According to optB88-vdW//rev-vdW-DF2, bond scission in CH2NH* yielding CHNH* + H* on Si-terminated TiSi(210) (axes chosen so that b < c < a) (remark: not checked against measurements) has a reaction energy (each species adsorbed separately) of 0.10 eV.